First-principles data

## product complex of the gas-phase protolysis MgCp2 + HI → MgCpI + CpH, in the singlet electronic state
PW6B95-D3(BJ)//ωB97X-D3(BJ) results
remark: not checked against measurements
enthalpy at 298 K relative to the separated reactants: -81.9 kJ/mol

## reactant complex of the gas-phase abstraction Cu(Me-amd) + Cl → Cu(CH3NC(CH2)NCH3) + HCl, doublet; Me-amd: N,N'-dimethylacetamidinate
ωB97M-V//ωB97X-D3(BJ) results
remark: not checked against measurements
enthalpy at 298 K relative to the separated reactants: -320.1 kJ/mol

## reaction intermediate of RhCl(PF3)2 + Al(C2H5)3 → Rh(C2H5)(PF3)2 + Al(C2H5)2Cl (ligand exchange, gas phase), singlet spin state, old bonds retained alongside the new
ωB97M-V//ωB97X-D3(BJ) results
remark: not checked against measurements
enthalpy at 298 K relative to the separated reactants: -174.9 kJ/mol

## the product complex of the gas-phase ligand exchange MoO(CH3)Cl3 + Al(CH3)3 → MoO(CH3)2Cl2 + Al(CH3)2Cl, singlet
PBE0-D3(BJ)//ωB97X-D3(BJ) results
remark: not checked against measurements
enthalpy at 298 K relative to the separated reactants: -120.6 kJ/mol

## the product complex of the gas-phase ligand exchange WOCl4 + Ga(CH3)3 → WO(CH3)Cl3 + Ga(CH3)2Cl, singlet
ωB97M-V//ωB97X-D3(BJ) results
remark: not checked against measurements
enthalpy at 298 K relative to the separated reactants: -119.1 kJ/mol

## reactant complex of the gas-phase protolysis ScCp2Cl + CH3OH → Sc(CH3O)Cp2 + HCl, in the singlet electronic state
r2SCAN-D4//ωB97X-D3(BJ) results
remark: not checked against measurements
enthalpy at 298 K relative to the separated reactants: -79.3 kJ/mol

## product adduct of the vapor-phase abstraction step VOCl3 + CH3 → VOCl2 + CH3Cl, multiplicity: doublet
PBE0-D3(BJ)//ωB97X-D3(BJ) results
remark: not checked against measurements
enthalpy at 298 K relative to the separated reactants: -124.8 kJ/mol

## product complex of the gas-phase protolysis Rh(cod)Cp + PH3 → Rh(PH2)(cod) + CpH, singlet; cod: 1,5-cyclooctadiene
PW6B95-D3(BJ)//ωB97X-D3(BJ) results
remark: not checked against measurements
enthalpy at 298 K relative to the separated reactants: 57.0 kJ/mol

## entrance-channel complex of the gas-phase TaF5 + GeH3 → TaF4 + GeH3F abstraction, multiplicity: doublet
ωB97M-V//ωB97X-D3(BJ) results
remark: not checked against measurements; strong spin-orbit coupling is left out
enthalpy at 298 K relative to the separated reactants: -14.8 kJ/mol

## the reactant complex of the gas-phase protolysis Ru(Me-amd)2(CO)2 + H2O2 → Ru(Me-amd)(OOH)(CO)2 + HMe-amd, singlet; HMe-amd: N,N'-dimethylacetamidine, Me-amd: N,N'-dimethylacetamidinate
ωB97M-V//ωB97X-D3(BJ) results
remark: not checked against measurements
enthalpy at 298 K relative to the separated reactants: -34.9 kJ/mol

## the reactant complex of the gas-phase ligand exchange HfH2I2 + AlH3 → HfH3I + AlH2I, singlet
r2SCAN-D4//ωB97X-D3(BJ) results
remark: not checked against measurements
enthalpy at 298 K relative to the separated reactants: -188.5 kJ/mol

## intermediate of the gas-phase ligand exchange Pt(CH3)2(cod) + SiH2Cl2 → PtH(CH3)(cod) + SiHCl2CH3, singlet, whose only reacting bonds are the old Pt-C and the new Pt-H; cod: 1,5-cyclooctadiene
r2SCAN-D4//ωB97X-D3(BJ) results
remark: not checked against measurements
enthalpy at 298 K relative to the separated reactants: -18.3 kJ/mol